KU2(PO4)3 (R-3c) | r2SCAN+U | energy above hull 0.0 meV/atom | density 4.36 g/cm³
Sr6Rh2Pd (P-31m) | r²SCAN | interband ε2 (0.5 eV) 32 | interband ε2 (0.75 eV) 26 | interband ε2 (1 eV) 27 | interband ε2 (1.25 eV) 21 | interband ε2 (1.5 eV) 17 | interband ε2 (2 eV) 9.1
Sc2Mg2Ag2CdTl (P-4m2) | r²SCAN | states at the Fermi level 0.32 per eV per atom
LiAg2CuBr4 (Pmn21) | r2SCAN with spin–orbit coupling | valence spin splitting 0.00 meV | conduction spin splitting 0.00 meV